Hf₃Pt₄Si (Pm) by r2SCAN => crystallographic density D_x 15.69 g/cm3, average nearest-neighbor distance 2.572 Å, length of lattice vector a 5.286 Å, cell parameter along the b axis 4.210 Å, lattice constant c 6.461 Å, lattice angle β of the conventional cell 98.51 °
HfO₄Si (F-43m) by PBEsol => crystallographic density D_x 3.281 g/cm3, average nearest-neighbor distance 1.672 Å, length of lattice vector a 8.182 Å, mean Hf-site bond distance (CN = 4) 1.920 Å [lab value: HfO4Si (hafnon, I41/amd): density = 6.97 g/cm³ (calculated from X-ray cell, synthetic)]
BaSrTi2S6 (P4/mmm) by PBE => crystallographic density D_x 3.833 g/cm3, average nearest-neighbor distance 2.595 Å, length of lattice vector a 4.811 Å, lattice constant c 9.602 Å, mean S-site bond distance (CN = 2) 2.404 Å
AsNa (P4/mmm) by PBEsol => crystallographic density D_x 4.153 g/cm3, average nearest-neighbor distance 2.949 Å, length of lattice vector a 2.949 Å, lattice constant c 4.501 Å, minimum pair distance r_min around Na sites 2.949 Å
Au₃Ge₄PdSr₂ (Ibam), Ibam configuration, 50% heteroatomic pairs by r2SCAN => crystallographic density D_x 9.182 g/cm3, average nearest-neighbor distance 2.731 Å, length of lattice vector a 6.362 Å, cell parameter along the b axis 12.83 Å, lattice constant c 10.31 Å
CdCo2O3 (I-4m2) by PBE (remark: not the ground state) => crystallographic density D_x 5.805 g/cm3, average nearest-neighbor distance 2.013 Å, length of lattice vector a 3.360 Å, lattice constant c 14.10 Å, mean Co-site bond distance (CN = 4) 1.968 Å
ordered Cd₀.₅Hg₀.₅Se (P3m1) by PBEsol => crystallographic density D_x 6.835 g/cm3, average nearest-neighbor distance 2.645 Å, length of lattice vector a 4.327 Å, lattice constant c 7.057 Å, mean Hg-site bond distance (CN = 4) 2.655 Å
AsNb (I4₁md) by PBE => crystallographic density D_x 7.862 g/cm3, average nearest-neighbor distance 2.631 Å, length of lattice vector a 3.474 Å, lattice constant c 11.75 Å, mean As-site bond distance (CN = 6) 2.636 Å [lab value: density = 7.93 g/cm³ (tetragonal), a = 3.452, c = 11.68 Å (AsNb type)]
PbSnTe₂ (P4/nmm) by PBEsol => crystallographic density D_x 7.462 g/cm3, average nearest-neighbor distance 3.152 Å, length of lattice vector a 4.501 Å, lattice constant c 12.77 Å, mean Te-site bond distance (CN = 6) 3.186 Å
Ir₂Ru (Amm2) by LDA => crystallographic density D_x 19.59 g/cm3, average nearest-neighbor distance 2.663 Å, length of lattice vector a 4.325 Å, cell parameter along the b axis 2.707 Å, lattice constant c 14.06 Å, mean Ir-site bond distance (CN = 12) 2.690 Å
ClNPbZn (P3m1) by PBE+D3(BJ) => crystallographic density D_x 5.919 g/cm3, average nearest-neighbor distance 2.126 Å, length of lattice vector a 3.583 Å, lattice constant c 8.125 Å, mean Pb-site bond distance (CN = 3) 2.345 Å
spinel Co₂NiS₄, -3.6% (110) biaxial strain by PBEsol => crystallographic density D_x 5.423 g/cm3, average nearest-neighbor distance 2.130 Å, minimum first-shell coordination distance d_min of S 2.109 Å, longest center-to-vertex distance in the S coordination polyhedron 2.218 Å, out-of-plane strain ε_⊥ for the (110) orientation 3.313 %
SnGeSi2Se8 (Imm2) by PBEsol => crystallographic density D_x 5.237 g/cm3, average nearest-neighbor distance 2.446 Å, length of lattice vector a 8.644 Å, cell parameter along the b axis 8.650 Å, lattice constant c 7.458 Å, mean Se-site bond distance (CN = 3) 2.555 Å
CoNiSi₄ (R-3m) by PBE => crystallographic density D_x 4.900 g/cm3, average nearest-neighbor distance 2.311 Å, length of lattice vector a 3.803 Å, lattice constant c 18.67 Å, mean Ni-site bond distance (CN = 8) 2.349 Å
Co₄GaRe₂Tl (R-3m) by PBE (remark: not the ground state) => crystallographic density D_x 13.33 g/cm3, average nearest-neighbor distance 2.463 Å, length of lattice vector a 4.146 Å, lattice constant c 22.15 Å, mean Re-site bond distance (CN = 14) 2.794 Å
CMo₂N₂Zr (I4/mmm) by PBEsol => crystallographic density D_x 8.334 g/cm3, average nearest-neighbor distance 2.123 Å, length of lattice vector a 3.146 Å, lattice constant c 13.01 Å, mean Mo-site bond distance (CN = 6) 2.196 Å
As₂GaIn₃Sb₂ (R3m) by PBE => crystallographic density D_x 5.322 g/cm3, average nearest-neighbor distance 2.684 Å, length of lattice vector a 4.466 Å, lattice constant c 87.55 Å, mean Sb-site bond distance (CN = 4) 2.792 Å
BiPSnZn (Pmm2) by r2SCAN => crystallographic density D_x 6.252 g/cm3, average nearest-neighbor distance 2.535 Å, length of lattice vector a 4.267 Å, cell parameter along the b axis 4.288 Å, lattice constant c 6.156 Å, mean Bi-site bond distance (CN = 4) 2.777 Å
Ge₂O₆SnTi (P4/mmm) by PBEsol => crystallographic density D_x 5.586 g/cm3, average nearest-neighbor distance 2.085 Å, length of lattice vector a 3.938 Å, lattice constant c 7.816 Å, mean Ge-site bond distance (CN = 12) 2.779 Å
ordered HgS₀.₂Te₀.₈ (R3m) by r2SCAN => crystallographic density D_x 7.633 g/cm3, average nearest-neighbor distance 2.763 Å, length of lattice vector a 4.567 Å, lattice constant c 55.85 Å, mean Hg-site bond distance (CN = 4) 2.798 Å
Ga₂SeTe₂ (R-3m) by rev-vdW-DF2 => crystallographic density D_x 6.281 g/cm3, average nearest-neighbor distance 2.755 Å, length of lattice vector a 4.000 Å, lattice constant c 27.11 Å, mean Ga-site bond distance (CN = 6) 2.792 Å
Hf₂N₆VZr₃ (P3m1) by PBE => crystallographic density D_x 9.262 g/cm3, average nearest-neighbor distance 2.238 Å, length of lattice vector a 3.120 Å, lattice constant c 16.28 Å, mean V-site bond distance (CN = 6) 2.175 Å
w-BN by PBEsol => crystallographic density D_x 3.501 g/cm3, average nearest-neighbor distance 1.560 Å, length of lattice vector a 2.543 Å, lattice constant c 4.205 Å, mean B-site bond distance (CN = 4) 1.564 Å [lab value: density = 3.49 g/cm³ (wurtzite, 296 K), a = 2.55, c = 4.213 Å (w-BN, 298 K, X-ray structural analysis)]
SnGeBi2Sb2Se8 (P2) by PBE => crystallographic density D_x 6.047 g/cm3, average nearest-neighbor distance 2.747 Å, length of lattice vector a 7.084 Å, cell parameter along the b axis 8.596 Å, lattice constant c 7.097 Å, lattice angle β of the conventional cell 109.3 °